Calculated properties

Task: estimate the PBEsol ΔSCF on r²SCAN+rVV10 geometries result for a B atom (bonded to 3 C, and to O of the surface) of intact adsorbed BMe3 on Si(100)-(2×1), with one OH and one H on each dimer, and every OH on the same side of the row (coverage 0.85 per nm²) (remark: not checked against measurements; the surface is metastable, as it has a lower form).
Answer: core-level B 1s binding-energy shift (relative to B bonded to 3 C in gaseous BMe3) -2.47 eV

Q: What does PBEsol ΔSCF on r²SCAN geometries give for B on Si's site next to interstitial H in HfSiO4 in I41/amd (charge 0, atom: B with 3 O at 1.39 to 1.41 Å, part of the defect) (remark: such values missed their lab check, which had only other elements)?
A: The B 1s binding energy minus that of boron substituting for silicon in charge state -1 is 0.37 eV.

Q: What does HSE06 ΔSCF on r²SCAN+rVV10 geometries give for a B atom (in BCl2; bonded to 2 Cl, and to 2 O of the surface) of reacted BCl3 (split into BCl2 (on O) and Cl (on Al)) on hydroxylated (0001)-oriented α-Al₂O₃ slab with 5.1 singly coordinated and 5.1 bridging OH groups per nm² (adsorbate coverage of 0.73 per nm²) (remark: not checked against measurements; other products may be lower)?
A: The shift in B 1s core ionisation energy relative to boron attached to 3 Cl in BCl₃ gas is -1.23 eV.

Task: estimate the PBEsol ΔSCF on r²SCAN+rVV10 geometries result for a B atom (bonded to 3 F, and to O of the surface) of intact adsorbed BF3 on hydroxylated (001) face of monoclinic-phase HfO₂ bearing 7.6 bridging OH groups per square nanometer (adsorbate coverage of 0.95 per nm²) (remark: not checked against measurements).
Answer: shift in B 1s core ionisation energy relative to boron attached to 3 F in BF₃ gas -3.57 eV

Q: What does RPBE ΔSCF on r²SCAN+rVV10 geometries give for a B atom (in B2H5; bonded to 3 H and B, and to Ti of the surface) of the adsorbed product of the step B2H6 → H* + B2H5* (B2H6 dissociates at its B-H bond) on clean TiN(100) surface (adsorbate coverage of 0.86 per nm²) (remark: not checked against measurements; the product may have lower forms)?
A: The work-function-corrected B 1s BE shift (adsorbate-free surface Φ added) relative to B bonded to 4 H and B in gas-phase B₂H₆ is -4.74 eV.